DFT results

- MgMnF₆ (R-3, No. 148): r2SCAN+U (remark: the magnetic order is undecided) saturation magnetic polarisation J_s 0.37 T, min(E_non-FM) − E_FM 0.0 meV per magnetic atom
- Mo₂C₈O₂NCl₄ (Amm2, No. 38): r2SCAN+rVV10 (remark: the magnetic order is undecided) saturation magnetic polarisation J_s 0.01 T, absolute value of the spin polarization at E_F 1 %, min(E_non-FM) − E_FM 2 meV per magnetic atom
- Mn₅Ti₃Ge₂O₂₀ (P2/m, No. 10): r2SCAN+U (remark: the magnetic order is undecided) saturation magnetic polarisation J_s 0.12 T, min(E_non-FM) − E_FM -15 meV per magnetic atom
- Ba₂BiTe (C2/m, No. 12): r2SCAN+rVV10 saturation magnetic polarisation J_s 0.00 T, min(E_non-FM) − E_FM -11 meV per magnetic atom
- Gd₃CuO₆ (P-1, No. 2): r2SCAN+U saturation magnetic polarisation J_s 0.00 T, min(E_non-FM) − E_FM -3 meV per magnetic atom
- dicobalt silicide (Pnma, No. 62): r2SCAN saturation magnetic polarisation J_s 0.57 T, absolute value of the spin polarization at E_F 29 %, min(E_non-FM) − E_FM 16 meV per magnetic atom
- WMoO₄ (P-42₁m, No. 113): r2SCAN+U saturation magnetic polarisation J_s 0.00 T, min(E_non-FM) − E_FM -17 meV per magnetic atom
- Fe₄O₅ (P2₁, No. 4): r2SCAN+U saturation magnetic polarisation J_s 0.00 T, min(E_non-FM) − E_FM -90 meV per magnetic atom